We ran r2SCAN on sodium tantalum oxide in Cmcm, No. 63 and found that its crystal density is 7.11 g/cm^3, its formation energy ΔE_cp relative to the most competing phases is -55 meV atom⁻¹ and its cohesive energy (E_coh) is 6.41 eV per atom. In experiments on NaTaO3 (perovskite type, Pnma), the density is 7.119 g/cm³ (X-ray cell volume).